[HSE06] In₅GaP₄Sb₂ [No. 8], Mg dopant on an In site (site 2 of 5), 1-in-15 replacement: calculated highest occupied to lowest unoccupied eigenvalue gap = 0.000 eV
[HSE06] ScZr₂N₃ [No. 164], (10-10) slab, 5.5 Å thick layer: electron work function = 4.04 eV
[r2SCAN+SOC] HfTi₃Si₄ [No. 26], neutral Ti vacancy (site 1 of 2), relative to the pure elements, supercell of 32 atoms (remark: doubtful: it includes the strain energy of another functional's geometry): E_f = 3.52 eV
[r2SCAN] CaBi₂O₄ [No. 12], (001) slab, 12.2 Å thick layer: CBM depth below vacuum = 3.31 eV
[BEEF-vdW] Zr₄AgZn [No. 123], (110) slab, 6.9 Å thick layer: density of states within about 0.2 eV of the Fermi energy = 1.388 states/eV per atom
[PBEsol] Li₂TiF₆ [No. 162], O dopant on a F site, doped with 16.7% oxygen: cell parameter a = 4.926 Å, lattice constant c = 4.427 Å, mean distance between the dopant and its 3 nearest neighbours = 2.015 Å, change in average atomic volume = 1.581 %
[evGW0@r2SCAN] Bi₂SSeTe [No. 11]: calculated band gap = 0.74 eV
[optB88-vdW] Ag₂CdSiS₃Te [No. 8], (010) slab, 7.9 Å thick layer (remark: doubtful: it includes the strain energy of another functional's geometry): surface formation energy = 0.48 J m-2
[r2SCAN] CrGaF₄ [No. 15], Zn dopant on a Ga site, 1-in-6 replacement: cell parameter a = 12.39 Å, cell length b = 4.954 Å, lattice constant c = 5.425 Å, mean distance between the dopant and its 4 nearest neighbours = 1.927 Å, change in average atomic volume = 1.062 %
[PBEsol] Mn₂ZnC, (11-20)-cut slab, approximately 8 Å thick, indexed in the ordered unit cell, with Cu on the outermost Mn sites: magnetic moment per atom = 0.42 μB per atom
[TM] ZnO2 [Pa-3], (001) surface, 9.8 Å film: CBM depth below vacuum = 3.04 eV
[SevenNet-0 (machine-learned potential)] BaIrPtO₆ [No. 149]: formation energy = -1.24 eV atom⁻¹
[SCAN+rVV10] Rb₂TeCl₂Br₄ [No. 87], (101) slab, 6.1 Å thick layer: ionisation energy = 6.40 eV
[B3PW91] PuAl2 [Fd-3m]: largest local magnetic moment (spin contribution) = 5.350 Bohr magnetons
[HSE06] ZrTiCu [No. 107], (100) slab, 9.2 Å thick layer: density of states within about 0.2 eV of the Fermi energy = 0.719 states/eV per atom
[MACE-MPA-0 (machine-learned potential)] MgLa₂ [No. 63]: mean atomic volume = 32.9 A^3/atom
[MS0] Sr₂Pt₃Sn [No. 166], neutral interstitial H atom, relative to the pure elements, supercell of 24 atoms (remark: doubtful: it includes the strain energy of another functional's geometry): E_f = -0.10 eV
[rVV10] TaMo₂ReSe₈ [No. 25], neutral Mo vacancy (site 1 of 2), cell size N_atoms = 24: density of states within about 0.4 eV of the Fermi energy = 0.471 states/eV per atom, largest local magnetic moment (spin contribution) = 0.000 Bohr magnetons
[HISS] Ca₂YAl₉ [No. 166], neutral Al vacancy (site 3 of 3), cell size N_atoms = 48: density of states within about 0.4 eV of the Fermi energy = 0.346 states/eV per atom
[PBEsol] Sr5Au2Ag [Fmmm], In substituting for Au (site 2 of 2), 1 in 8: cell parameter a = 11.74 Å, cell length b = 11.74 Å, lattice constant c = 15.48 Å, mean distance between the dopant and its 9 nearest neighbours = 3.302 Å, change in average atomic volume = 1.501 %
[PBEsol] IrCo₂Ni [No. 123]: density of states within about 0.4 eV of the Fermi energy = 1.345 states/eV per atom, degree of spin polarisation around EF = -16.64 %, isotropic shear modulus μ (Hill approximation) = 132.9 GPa, VRH-averaged elastic modulus E = 337.5 GPa, C11 = 371.8 GPa, C12 = 185.5 GPa
[r2SCAN+D3(BJ)] InGa₃Se₄ [No. 186], Si dopant on a Ga site (site 3 of 3), 1-in-18 replacement (remark: doubtful): calculated widest DOS gap near the Fermi level EF = 0.892 eV
[r2SCAN] HfTaSe2Te2 [P-1], neutral Te vacancy (next to 1 Hf and 2 Ta), 24-atom cell: density of states within about 0.4 eV of the Fermi energy = 0.387 states/eV per atom
[PBEsol] Ga₃Al₂Sb₅ [No. 5], (100) slab, 9.7 Å thick layer: ionisation energy = 4.80 eV